First-principles data

Within r2SCAN meta-GGA, polar o-Hf0.5Zr0.5O2 with 12.5% of the cations replaced by Ce (film orientation (111), biaxial strain +2%, one Hf14Zr14Ce4O64 SQS, switching path: uniform, polar ↔ spacer layer swap) (remark: the same calculation in r2SCAN+rVV10 missed its lab check; another path to the same state is lower; real films switch at far lower fields) is found to have an intrinsic coercive field from the maximum slope of the switching path, forward of 8.5 MV/cm and a theoretical intrinsic coercivity from the steepest slope of the polarization-reversal path, backward of 8.8 MV/cm.
Nb- and N-doped o-ZrO2 (Pca2₁), Nb on 6.25% of cation sites and N on 3.12% of anion sites (zero stress, single Zr30Nb2O62N2 SQS, homogeneous polarization switching via the tetragonal phase) was studied in DFT-LDA (remark: the same calculation in r2SCAN+rVV10 missed its lab check; real films switch at far lower fields), where its intrinsic coercive field from the maximum slope of the switching path, forward equals 10.0 MV/cm and its theoretical intrinsic coercivity from the steepest slope of the polarization-reversal path, backward equals 10.8 MV/cm.
Y-doped polar orthorhombic HfO2 (Pca2₁) with Y on 6.25% of cation sites and charge-compensating vacancies on 1.56% of O sites (film orientation (001), biaxial strain -1%, one Hf30Y2O63 SQS, switching path: uniform, polar ↔ spacer layer swap) was studied in r2SCAN+rVV10 (remark: this method missed its lab check; real films switch at far lower fields), where its intrinsic coercive field from the maximum slope of the switching path, forward equals 14.8 MV/cm and its theoretical intrinsic coercivity from the steepest slope of the polarization-reversal path, backward equals 11.3 MV/cm.
Ho-doped polar orthorhombic Hf0.5Zr0.5O2 (Pca2₁) with Ho on 6.25% of cation sites and charge-compensating vacancies on 1.56% of O sites (zero external stress, one special quasi-random Hf15Zr15Ho2O63 cell, domain-wall-free switching with interchange of the spacer and polar layers) was studied in r2SCAN+rVV10 (remark: this method missed its lab check; real films switch at far lower fields), where its intrinsic coercive field from the maximum slope of the switching path, forward equals 10.0 MV/cm and its theoretical intrinsic coercivity from the steepest slope of the polarization-reversal path, backward equals 9.0 MV/cm.
Si/Ce co-substituted Pca2₁ Hf0.5Zr0.5O2 (Si on 3.12% of cation sites, Ce on 3.12% of cation sites) (zero stress, single Hf15Zr15SiCeO64 SQS, homogeneous polarization switching via the tetragonal phase) was studied in r2SCAN+rVV10 (remark: this method missed its lab check; the tetragonal structure is distorted; real films switch at far lower fields), where its intrinsic coercive field from the maximum slope of the switching path, forward equals 10.9 MV/cm and its theoretical intrinsic coercivity from the steepest slope of the polarization-reversal path, backward equals 9.0 MV/cm.
Ba-doped polar orthorhombic Hf0.5Zr0.5O2 (Pca2₁) with Ba on 3.12% of cation sites and charge-compensating vacancies on 1.56% of O sites (biaxially strained (+3%) (111) film, single Zr16Hf15BaO63 SQS, coherent polarization reversal, O-crossing path through Pbcm (cation planes traversed)) was studied in r2SCAN+rVV10 (remark: this method missed its lab check; real films switch at far lower fields), where its intrinsic coercive field from the maximum slope of the switching path, forward equals 16.4 MV/cm and its theoretical intrinsic coercivity from the steepest slope of the polarization-reversal path, backward equals 14.8 MV/cm.
Within DFT (PBEsol), La-doped polar orthorhombic ZrO2 (Pca2₁) with La on 6.25% of cation sites and charge-compensating vacancies on 1.56% of O sites ((111) film with ε_xx = ε_yy = +1% in the film plane, one Zr30La2O63 SQS supercell, all polar units switched together via the tetragonal phase) (remark: the same calculation in r2SCAN+rVV10 missed its lab check; the tetragonal structure is distorted; real films switch at far lower fields) is found to have an intrinsic coercive field from the maximum slope of the switching path, forward of 9.5 MV/cm and a theoretical intrinsic coercivity from the steepest slope of the polarization-reversal path, backward of 4.2 MV/cm.
Within r2SCAN meta-GGA, Al,Gd-codoped polar orthorhombic (Pca2_1) Hf0.5Zr0.5O2 with Al on 3.12% and Gd on 3.12% of the cation sites and compensating vacancies on 1.56% of the O sites (zero stress, single Hf15Zr15AlGdO63 SQS, homogeneous polarization switching via Pbcm, O ions crossing the cation planes) (remark: the same calculation in r2SCAN+rVV10 missed its lab check; real films switch at far lower fields) is found to have an intrinsic coercive field from the maximum slope of the switching path, forward of 14.7 MV/cm and a theoretical intrinsic coercivity from the steepest slope of the polarization-reversal path, backward of 14.2 MV/cm.
Within DFT (PBEsol), polar orthorhombic (Pca21) Hf0.75Zr0.25O2 with Ca on 3.12% of the cation sites and compensating vacancies on 1.56% of the O sites (stress-free, one quasi-random Hf23Zr8CaO63 cell, uniform polarization reversal with oxygen crossing the cation planes, through Pbcm) (remark: the same calculation in r2SCAN+rVV10 missed its lab check; real films switch at far lower fields) is found to have an intrinsic coercive field from the maximum slope of the switching path, forward of 17.8 MV/cm and a theoretical intrinsic coercivity from the steepest slope of the polarization-reversal path, backward of 17.9 MV/cm.
wz-AlN:In,Gd with 16.7% In and 16.7% Gd as percentages of all cation sites (zero stress, single Al32In8Gd8N48 SQS, homogeneous polarization switching via the nonpolar h-BN-like phase) was studied in DFT-LDA (remark: the same calculation in r2SCAN+rVV10 missed its lab check; real films switch at far lower fields), where its intrinsic coercive field from the maximum slope of the switching path, forward equals 26.8 MV/cm and its theoretical intrinsic coercivity from the steepest slope of the polarization-reversal path, backward equals 27.6 MV/cm.
Within r2SCAN+rVV10, Hf0.5Zr0.5O2:S in the polar Pca21 orthorhombic phase, 6.25% anion-site substitution (zero external stress, one special quasi-random Hf16Zr16O60S4 cell, domain-wall-free switching with interchange of the spacer and polar layers) (remark: this method missed its lab check; real films switch at far lower fields) is found to have an intrinsic coercive field from the maximum slope of the switching path, forward of 20.6 MV/cm and a theoretical intrinsic coercivity from the steepest slope of the polarization-reversal path, backward of 8.1 MV/cm.
Within r2SCAN meta-GGA, wurtzite GaN with Ca on 8.33% of the cation sites and Zr on 8.33% of the cation sites ((0001) film at 0% biaxial strain, one quasi-random Ga40Ca4Zr4N48 cell, uniform polarization reversal through the layered hexagonal structure) (remark: the same calculation in r2SCAN+rVV10 missed its lab check; real films switch at far lower fields) is found to have an intrinsic coercive field from the maximum slope of the switching path, forward of 34.9 MV/cm and a theoretical intrinsic coercivity from the steepest slope of the polarization-reversal path, backward of 34.0 MV/cm.
polar o-Hf0.5Zr0.5O2 with 6.25% of the cations replaced by Sn ((001) film with ε_xx = ε_yy = 0% in the film plane, one Hf15Zr15Sn2O64 SQS supercell, all polar units switched together via the tetragonal phase) was studied in DFT (PBEsol) (remark: the same calculation in r2SCAN+rVV10 missed its lab check; real films switch at far lower fields), where its intrinsic coercive field from the maximum slope of the switching path, forward equals 14.0 MV/cm and its theoretical intrinsic coercivity from the steepest slope of the polarization-reversal path, backward equals 13.5 MV/cm.
wz-AlN:Mg,Ti with 16.7% Mg and 16.7% Ti as percentages of all cation sites ((0001) layer under equibiaxial strain of +2%, one Al32Mg8Ti8N48 special quasi-random cell, domain-wall-free polarity inversion through the h-BN-like layered structure) was studied in r2SCAN+rVV10 (remark: this method missed its lab check; real films switch at far lower fields), where its intrinsic coercive field from the maximum slope of the switching path, forward equals 14.5 MV/cm and its theoretical intrinsic coercivity from the steepest slope of the polarization-reversal path, backward equals 14.1 MV/cm.
Sc- and Cl-doped o-ZrO2 (Pca2₁), Sc on 3.12% of cation sites and Cl on 1.56% of anion sites (zero external stress, one special quasi-random Zr31ScO63Cl cell, domain-wall-free switching with interchange of the spacer and polar layers) was studied in DFT (PBEsol) (remark: the same calculation in r2SCAN+rVV10 missed its lab check; another path to the same state is lower; real films switch at far lower fields), where its intrinsic coercive field from the maximum slope of the switching path, forward equals 13.1 MV/cm and its theoretical intrinsic coercivity from the steepest slope of the polarization-reversal path, backward equals 11.2 MV/cm.
Ca/W co-substituted Pca2₁ ZrO2 (Ca on 6.25% of cation sites, W on 6.25% of cation sites) (zero external stress, one special quasi-random Zr28Ca2W2O64 cell, domain-wall-free switching with interchange of the spacer and polar layers) was studied in r2SCAN meta-GGA (remark: the same calculation in r2SCAN+rVV10 missed its lab check; real films switch at far lower fields), where its intrinsic coercive field from the maximum slope of the switching path, forward equals 4.7 MV/cm and its theoretical intrinsic coercivity from the steepest slope of the polarization-reversal path, backward equals 7.6 MV/cm.
silicon-doped wurtzite Zn0.67Mg0.33O (4.17% of the cation sites) with 4.17% compensating cation vacancies (zero stress, single Zn28Mg16Si2O48 SQS, homogeneous polarization switching via the nonpolar h-BN-like phase) was studied in DFT-LDA (remark: the same calculation in r2SCAN+rVV10 missed its lab check; real films switch at far lower fields), where its intrinsic coercive field from the maximum slope of the switching path, forward equals 11.7 MV/cm and its theoretical intrinsic coercivity from the steepest slope of the polarization-reversal path, backward equals 10.6 MV/cm.
Lu-doped polar orthorhombic ZrO2 (Pca2₁) with Lu on 6.25% of cation sites and charge-compensating vacancies on 1.56% of O sites (film orientation (001), biaxial strain 0%, one Zr30Lu2O63 SQS, switching path: uniform, polar ↔ spacer layer swap) was studied in DFT-LDA (remark: the same calculation in r2SCAN+rVV10 missed its lab check; real films switch at far lower fields), where its intrinsic coercive field from the maximum slope of the switching path, forward equals 7.3 MV/cm and its theoretical intrinsic coercivity from the steepest slope of the polarization-reversal path, backward equals 6.0 MV/cm.
Within DFT-LDA, polar orthorhombic (Pca21) HfO2 with Ca on 3.12% of the cation sites and Ta on 6.25% of the cation sites (stress-free, one quasi-random Hf29Ta2CaO64 cell, uniform polarization reversal with oxygen crossing the cation planes, through Pbcm) (remark: the same calculation in r2SCAN+rVV10 missed its lab check; real films switch at far lower fields) is found to have an intrinsic coercive field from the maximum slope of the switching path, forward of 19.2 MV/cm and a theoretical intrinsic coercivity from the steepest slope of the polarization-reversal path, backward of 19.7 MV/cm.
wz-Al0.67Sc0.33N:Mg,Hf with 4.17% Mg and 4.17% Hf as percentages of all cation sites (zero stress, single Al28Sc16Hf2Mg2N48 SQS, homogeneous polarization switching via the nonpolar h-BN-like phase) was studied in r2SCAN+rVV10 (remark: this method missed its lab check; probably an upper bound; real films switch at far lower fields), where its intrinsic coercive field from the maximum slope of the switching path, forward equals 9.2 MV/cm and its theoretical intrinsic coercivity from the steepest slope of the polarization-reversal path, backward equals 7.9 MV/cm.
Within r2SCAN+rVV10, polar o-HfO2 with 12.5% of the cations replaced by Ce (biaxially strained (+2%) (001) film, single Hf28Ce4O64 SQS, coherent polarization reversal, O-crossing path through Pbcm (cation planes traversed)) (remark: this method missed its lab check; real films switch at far lower fields) is found to have an intrinsic coercive field from the maximum slope of the switching path, forward of 15.4 MV/cm and a theoretical intrinsic coercivity from the steepest slope of the polarization-reversal path, backward of 15.3 MV/cm.
Within r2SCAN+rVV10, Mg/W co-substituted Pca2₁ Hf0.5Zr0.5O2 (Mg on 3.12% of cation sites, W on 3.12% of cation sites) (zero external stress, one special quasi-random Hf15Zr15MgWO64 cell, domain-wall-free switching with interchange of the spacer and polar layers) (remark: this method missed its lab check; another path to the same state is lower; real films switch at far lower fields) is found to have an intrinsic coercive field from the maximum slope of the switching path, forward of 12.5 MV/cm and a theoretical intrinsic coercivity from the steepest slope of the polarization-reversal path, backward of 13.2 MV/cm.
Within r2SCAN+rVV10, polar orthorhombic (Pca21) HfO2 with Mg on 3.12% of the cation sites and Ta on 6.25% of the cation sites (stress-free, one quasi-random Hf29Ta2MgO64 cell, uniform polarization reversal with oxygen crossing the cation planes, through Pbcm) (remark: this method missed its lab check; real films switch at far lower fields) is found to have an intrinsic coercive field from the maximum slope of the switching path, forward of 17.2 MV/cm and a theoretical intrinsic coercivity from the steepest slope of the polarization-reversal path, backward of 17.2 MV/cm.
Within DFT-LDA, polar orthorhombic (Pca21) ZrO2 with Y on 3.12% of the cation sites, Gd on 3.12% of the cation sites and compensating vacancies on 1.56% of the O sites (stress-free, one quasi-random Zr30YGdO63 cell, uniform polarization reversal through the tetragonal structure) (remark: the same calculation in r2SCAN+rVV10 missed its lab check; real films switch at far lower fields) is found to have an intrinsic coercive field from the maximum slope of the switching path, forward of 8.5 MV/cm and a theoretical intrinsic coercivity from the steepest slope of the polarization-reversal path, backward of 7.8 MV/cm.
Within r2SCAN+rVV10, polar orthorhombic (Pca21) Hf0.5Zr0.5O2 ((011) film at -1% biaxial strain, one quasi-random Hf16Zr16O64 cell, uniform polarization reversal through the tetragonal structure) (remark: this method missed its lab check; real films switch at far lower fields) is found to have an intrinsic coercive field from the maximum slope of the switching path, forward of 14.4 MV/cm and a theoretical intrinsic coercivity from the steepest slope of the polarization-reversal path, backward of 14.7 MV/cm.
Sc-doped polar orthorhombic HfO2 (Pca2₁) with Sc on 12.5% of cation sites and charge-compensating vacancies on 3.12% of O sites ((001) film with ε_xx = ε_yy = -2% in the film plane, one Hf28Sc4O62 SQS supercell, all polar units switched together via the tetragonal phase) was studied in DFT (PBEsol) (remark: the same calculation in r2SCAN+rVV10 missed its lab check; the tetragonal structure is distorted; real films switch at far lower fields), where its intrinsic coercive field from the maximum slope of the switching path, forward equals 18.6 MV/cm and its theoretical intrinsic coercivity from the steepest slope of the polarization-reversal path, backward equals 10.4 MV/cm.
Within r2SCAN meta-GGA, wurtzite Al0.75Sc0.25N with Hf on 6.25% of the cation sites and compensating vacancies on 2.08% of the cation sites ((0001) film at 0% biaxial strain, one quasi-random Al32Sc12Hf3N48 cell, uniform polarization reversal through the layered hexagonal structure) (remark: the same calculation in r2SCAN+rVV10 missed its lab check; real films switch at far lower fields) is found to have an intrinsic coercive field from the maximum slope of the switching path, forward of 20.9 MV/cm and a theoretical intrinsic coercivity from the steepest slope of the polarization-reversal path, backward of 20.3 MV/cm.
Within DFT (PBEsol), wz-Al0.67Sc0.33N:Mg,Si with 2.08% Mg and 2.08% Si as percentages of all cation sites (zero stress, single Al30Sc16SiMgN48 SQS, homogeneous polarization switching via the nonpolar h-BN-like phase) (remark: the same calculation in r2SCAN+rVV10 missed its lab check; real films switch at far lower fields) is found to have an intrinsic coercive field from the maximum slope of the switching path, forward of 8.9 MV/cm and a theoretical intrinsic coercivity from the steepest slope of the polarization-reversal path, backward of 8.6 MV/cm.
Within DFT (PBEsol), wz-GaN:Zn,Ge with 16.7% Zn and 16.7% Ge as percentages of all cation sites (zero stress, single Ga32Zn8Ge8N48 SQS, homogeneous polarization switching via the nonpolar h-BN-like phase) (remark: the same calculation in r2SCAN+rVV10 missed its lab check; real films switch at far lower fields) is found to have an intrinsic coercive field from the maximum slope of the switching path, forward of 38.6 MV/cm and a theoretical intrinsic coercivity from the steepest slope of the polarization-reversal path, backward of 38.3 MV/cm.
Within r2SCAN meta-GGA, wurtzite AlN with Mg on 16.7% of the cation sites and Si on 16.7% of the cation sites ((0001) film at +1% biaxial strain, one quasi-random Al32Mg8Si8N48 cell, uniform polarization reversal through the layered hexagonal structure) (remark: the same calculation in r2SCAN+rVV10 missed its lab check; real films switch at far lower fields) is found to have an intrinsic coercive field from the maximum slope of the switching path, forward of 35.7 MV/cm and a theoretical intrinsic coercivity from the steepest slope of the polarization-reversal path, backward of 35.9 MV/cm.
Within DFT (PBEsol), O-deficient orthorhombic Pca2_1 ZrO2 with uncompensated vacancies on 3.12% of the O sites (Zr32O62 supercell of a (001) film at -2% biaxial strain, uniform switching path through the tetragonal structure) (remark: the same calculation in r2SCAN+rVV10 missed its lab check; real films switch at far lower fields) is found to have an intrinsic coercive field from the maximum slope of the switching path, forward of 11.3 MV/cm and a theoretical intrinsic coercivity from the steepest slope of the polarization-reversal path, backward of 11.5 MV/cm.
Within DFT (PBEsol), Ba-doped polar orthorhombic Hf0.75Zr0.25O2 (Pca2₁) with Ba on 3.12% of cation sites and charge-compensating vacancies on 1.56% of O sites (zero stress, single Hf23Zr8BaO63 SQS, homogeneous polarization switching via the tetragonal phase) (remark: the same calculation in r2SCAN+rVV10 missed its lab check; real films switch at far lower fields) is found to have an intrinsic coercive field from the maximum slope of the switching path, forward of 13.1 MV/cm and a theoretical intrinsic coercivity from the steepest slope of the polarization-reversal path, backward of 8.2 MV/cm.